First-principles data

Q: What does DFT (PBEsol) give for InBN₂ in P4̄m2 (-1% (001) biaxial strain)?
A: The shear modulus (Hill average) is 116.1 GPa, the Young's modulus (Hill average) is 298.3 GPa, the elastic constant C11 is 426.7 GPa, the elastic constant C12 is 75.74 GPa and the elastic constant C13 is 159.5 GPa.

Q: What does CHGNet 0.3.0 (machine-learned potential) give for SrGaGeH in P3m1?
A: The volume is 20 Å³ per atom.